When Co1 Gd1 Si2 in Cmcm, no. 63 is calculated with r2SCAN, the rigidity modulus is 67.3 GPa, the elastic modulus (E) is 172 GPa, the Poisson ratio (ν) is 0.28, the volumetric mass density is 6.92 g/cm^3, the bulk modulus of elasticity is 128 GPa and the universal anisotropy index (5G_V/G_R + K_V/K_R − 6) is 0.18. When TiFeNiSn in F-43m is calculated with r2SCAN, the D(E_F) with spin-orbit interaction is 0.55 per eV per atom.